Simulation summary

Crystal	Symmetry	Method	Result
strontium indium lead telluride (Sr3In8Pb2Te3)	P4/mmm	r²SCAN+rVV10	mean atomic volume 31 Å³/atom
Ti2ReC	I4mm	r2SCAN meta-GGA	mass density 9.20 g/cm3; atomisation energy per atom 6.69 eV/atom; density of states at the Fermi level 0.82 per eV per atom
KZn(SO4)Cl	P4/n	r2SCAN meta-GGA	mean atomic volume 17 Å³/atom
lead zirconium telluride (PbZrTe)	P4/nmm	rev-vdW-DF2	mean atomic volume 26 Å³/atom
BaI2·2H2O	C2/c	HSE06 hybrid DFT	theoretical E_g^dir 4.85 eV
Ba2NF	R-3m	the Bethe-Salpeter equation (on r²SCAN's bands)	lowest singlet exciton binding energy from the Bethe–Salpeter equation 0.329 eV; energy of the first bright exciton relative to the lowest singlet exciton 191 meV; energy of the first non-dark singlet exciton relative to the lowest singlet 0.000 meV; total oscillator strength f_tot of the first bright exciton 0.50 per nm³; first bright exciton's oscillator strength in its most strongly absorbed polarisation 0.8 per nm³; ΔE_ST 48.8 meV
NaAuF4	I4/mcm	HSE06 hybrid DFT	theoretical E_g^dir 4.24 eV
Ag2RbPO4	I-42m	r2SCAN meta-GGA	net magnetic moment μ 0.0 μB per atom